First-principles data

Within r2SCAN meta-GGA, TmWO4Br (P-1) (remark: 4f levels left out) is found to have a distance to the convex hull of 0.0 meV/atom, a mass density of 6.79 g/cc and a DFT+SOC formation energy of -2.744 eV atom⁻¹.